DFT results

| formula | symmetry | system | method | lattice parameter along the a axis [Å] | cell parameter along the c axis [Å] | calculated density [g/cc] | mean nearest-neighbor separation [Å] | shortest Ni–neighbor distance in the first coordination shell [Å] | longest Ni–X distance (X = first-shell neighbor) [Å] |
|---|---|---|---|---|---|---|---|---|---|
| PdNiIn3 | P3m1 | uniaxially strained by +1.5% along [11-20] | DFT-PBEsol | 4.434 | 5.411 | 9.088 | 2.672 | 2.634 | 3.034 |